{"compound": "Hf2Te3OCl4", "space_group": "No. 8", "method": "rev-vdW-DF2", "formation energy per atom [eV atom⁻¹]": -1.6}
{"compound": "Lu6CN2", "space_group": "No. 12", "method": "DFT (r2SCAN)", "bulk modulus [GPa]": 93}
{"compound": "WPt7", "space_group": "I4/mmm", "method": "MACE-MPA-0 (machine-learned potential)", "formation energy per atom [eV atom⁻¹]": -0.2}
{"compound": "AlNi2PtSc4", "space_group": "No. 166", "method": "DFT (PBEsol)", "mean atomic volume [Å³ per atom]": 17}
{"compound": "In4GaAs5", "space_group": "I-4", "method": "PET-OMat-S (machine-learned potential)", "Hill-averaged shear modulus GH [GPa]": 26.95, "isotropic Young's modulus in the Voigt–Reuss–Hill (VRH) scheme [GPa]": 68.60, "elastic stiffness c11 [GPa]": 80.27, "elastic stiffness c12 [GPa]": 31.82, "elastic stiffness c13 [GPa]": 38.54, "elastic stiffness c33 [GPa]": 74.71}
{"compound": "C18Cl12", "space_group": "No. 15", "method": "r²SCAN+D3(BJ)", "average distance from the Cl site to its first coordination shell [Å]": 1.714}
{"compound": "Ga4InCu2", "space_group": "No. 12", "method": "PET-OMAD-S (machine-learned potential)", "mean atomic volume [Å³ per atom]": 17}
{"compound": "Cu4Ni3Fe", "space_group": "No. 139", "system": "at a pressure of 15 GPa", "method": "GAM", "magnetization M [μB per atom]": 0.5}
{"compound": "SnPt3S8", "space_group": "C2/m", "system": "on the lattice of SnPt3Se8", "method": "optB88-vdW", "calculated Eg^dir [eV]": 1.078}
{"compound": "L12 Ru3Nb", "system": "-1.2% uniaxial deformation along [110]", "method": "DFT (r2SCAN)", "mean atomic volume [Å³ per atom]": 14}
{"compound": "MnRh2In", "space_group": "P4/mmm", "system": "+2% biaxial strain in the (001) plane, other dimensions held", "method": "hybrid DFT (HSE06)", "magnetization M [μB per atom]": 1.2}
{"compound": "NiIrMnV", "space_group": "No. 47", "method": "DFT-LDA", "density of states within about 0.2 eV of the Fermi energy [states/eV per atom]": 0.705, "average vF [10⁵ m/s]": 3.628, "spin polarization ratio near the Fermi energy [%]": -5.13, "Hill-averaged shear modulus GH [GPa]": 161.0, "isotropic Young's modulus in the Voigt–Reuss–Hill (VRH) scheme [GPa]": 405.6, "highest spin moment of any atom [μB]": 1.297}
{"compound": "HfAu3NaTe4", "space_group": "No. 215", "system": "+3.6% (001) biaxial strain, out-of-plane dimension fixed", "method": "hybrid DFT (HSE06)", "calculated Eg^dir [eV]": 1.556, "hole effective mass (harmonic mean over directions) [m₀]": 0.380, "strain energy Es [meV atom⁻¹]": 18.74, "mean biaxial stress (tension positive) [GPa]": 2.394}
{"compound": "Al3RhNi2", "space_group": "No. 156", "method": "AM05", "formation energy per atom [eV atom⁻¹]": -0.3}
{"compound": "Ga2Ag3", "space_group": "No. 12", "method": "MACE-MPA-0 (machine-learned potential)", "formation energy per atom [eV atom⁻¹]": 0.1}
{"compound": "InHgSb", "space_group": "No. 12", "method": "WC", "density of states within about 0.2 eV of the Fermi energy [states/eV per atom]": 0.356}
{"compound": "C22H24S2", "space_group": "No. 2", "system": "at a pressure of 1 GPa", "method": "Hartree-Fock", "calculated Eg^dir [eV]": 8.493}
{"compound": "PbSnAs2", "space_group": "No. 160", "method": "r²SCAN+rVV10", "density of states within about 0.2 eV of the Fermi energy [states/eV per atom]": 0.418, "average vF [10⁵ m/s]": 7.876}
{"compound": "Na2SiS3", "space_group": "No. 12", "method": "PET-MAD-S 1.6 (machine-learned potential)", "remark": "without LO-TO splitting", "highest-frequency Γ mode without LO–TO splitting [cm-1]": 585}
{"compound": "Al2Co4NiCr", "space_group": "No. 166", "method": "SevenNet-0 (machine-learned potential)", "formation energy per atom [eV atom⁻¹]": -0.3}
{"compound": "Pb5S2SeTe2", "space_group": "R-3m", "method": "BLYP", "remark": "doubtful: it includes the strain energy of another functional's geometry", "formation energy per atom [eV atom⁻¹]": -0.5}
{"compound": "Cr4IrCoSi2", "space_group": "P-4m2", "method": "DFT (PBEsol)", "remark": "doubtful", "mean atomic volume [Å³ per atom]": 12}
{"compound": "K5AgO2Se", "space_group": "P4/mmm", "system": "-1% uniaxial strain along [001]", "method": "DFT (PBEsol)", "calculated VBM–CBM gap [eV]": 1.6}
{"compound": "Sr5N2Se2", "space_group": "C2/m", "system": "at 8 GPa", "method": "hybrid DFT (HSE06)", "calculated VBM–CBM gap [eV]": 1.8}